Calculated properties

With r²SCAN+rVV10, we obtain for a C atom (in C10H9Ru; bonded to H, 2 C and Ru; one of 8 alike) of the adsorbed product of the step RuCp2 → C10H9Ru* + H* (RuCp2 dissociates at a C-H bond of a ring) on Ru(0001)-p(2×2)-O (θ = 1/4, hcp sites) (0.99 nm⁻² coverage) (remark: the product may have lower forms) a d(C–H) of 1.08 angstrom, a d_C-C of 1.43 angstrom, a d(C–Ru) of 2.18 angstrom and a z − z(top heavy atom of the adsorbate-free surface) of 4.3 angstrom.

Calculations on a C atom (in C2H6Si; bonded to 3 H and Si; one of 2 alike) of the adsorbed product of the step O-SiMe2(NMe2)* + H → O-SiMe2* + HNMe2 (earlier: SiMe2(NMe2)2 binds at O-H and loses NMe2 as HNMe2) on (101) surface of α-cristobalite SiO$_2$ with a single-silanol density of 4.9 nm⁻² (0.61 nm⁻² coverage) with r²SCAN+rVV10 (remark: the product may have lower forms) yield a d(C–H) of 1.09 angstrom, a d(C–Si) of 1.85 angstrom and a z − z(top heavy atom of the adsorbate-free surface) of 2.5 angstrom.

With r²SCAN+rVV10, we obtain for a C atom (bonded to 3 H and C; one of 2 alike) of intact adsorbed AlMe2(OiPr) on Si(100)-(2×1):H,OH with one of each on every dimer and all OH along the same edge of the row (0.85 nm⁻² coverage) a d(C–H) of 1.09 angstrom, a d_C-C of 1.52 angstrom and a z − z(top heavy atom of the adsorbate-free surface) of 2.6 angstrom.

Calculations on a C atom (in C6H5CoO; bonded to H, 2 C and Co; one of 5 alike) of the adsorbed product of the step CoCp(CO)2 → Co(C5H5)(CO)* + CO* on bare Rh(111) slab (1.01 nm⁻² coverage) with r²SCAN+rVV10 (remark: the product may have lower forms) yield a d(C–H) of 1.08 angstrom, a d_C-C of 1.42 angstrom, a d(C–Co) of 2.05 angstrom and a z − z(top heavy atom of the adsorbate-free surface) of 4.0 angstrom.

With r²SCAN+rVV10, we obtain for a C atom (in C7H9Ru; bonded to 3 H and C) of the adsorbed product of the step N-H* + Ru(EtCp)2 → N-Ru(EtCp)* + EtCpH on Si$_3$N$_4$(0001) (β phase, NH$_2$: 6.0 nm⁻², NH: 6.0 nm⁻²) (0.67 nm⁻² coverage) (remark: the product may have lower forms) a d(C–H) of 1.09 angstrom, a d_C-C of 1.52 angstrom and a z − z(top heavy atom of the adsorbate-free surface) of 2.6 angstrom.

With r²SCAN+rVV10, we obtain for a C atom (in C2H3O2; bonded to 3 H and C) of reacted acetic acid (split into C2H3O2 (on Al) and H (on O)) on clean (0001)-oriented α-Al$_2$O$_3$ surface (0.73 nm⁻² coverage) (remark: other products may be lower) a d(C–H) of 1.09 angstrom, a d_C-C of 1.50 angstrom and a z − z(top heavy atom of the adsorbate-free surface) of 4.4 angstrom.

Calculations on a C atom (bonded to H and 2 C) of intact adsorbed RuCp2 on bare W(110) slab (0.88 nm⁻² coverage) with r²SCAN+rVV10 (remark: partly dissociated, with a bond stretched by over 18%) yield a d(C–H) of 1.08 angstrom, a length of the shortest carbon–carbon bond of 1.41 angstrom, a maximum C–C bond length of 1.48 angstrom and a z − z(top heavy atom of the adsorbate-free surface) of 2.7 angstrom.

With r²SCAN+rVV10, we obtain for a C atom (bonded to 2 H and 2 C; one of 2 alike) of intact adsorbed BuNH2 on bare Cu(111) (coverage 1.14 per nm²) a d(C–H) of 1.10 angstrom, a d_C-C of 1.52 angstrom and a z − z(top heavy atom of the adsorbate-free surface) of 3.6 angstrom.